[TASK] H_i near the a-La₂O₃/a-SiO₂ interface, 5.5 Å into the amorphous La2O3 from interface 1, bonded to 1 La + 1 O at charge +2, bonded to 4 La at charge -1 (remark: one site in one model; a metastable level in HSE06; the H stays a proton, with its electrons on the stack's own atoms; not converged with the cell's size; its depth differs with its charge; the same calculation in HSE06 missed its lab check): transition level above valence band of amorphous La2O3 (0/-1) = 1.26 eV